Computed values

Y$_{3}$InN$_{2}$ (P6$_{3}$/mmc, no. 194) (at 8 GPa) was studied in r2SCAN meta-GGA, where its electronic density of states near the Fermi level (within about 0.4 eV) equals 0.313 states/eV per atom.
Pb$_{4}$Zn$_{3}$Se$_{7}$ (R3m, no. 160) was studied in rMS-RPBEl, where its electronic density of states near the Fermi level (within about 0.4 eV) equals 0.076 states/eV per atom.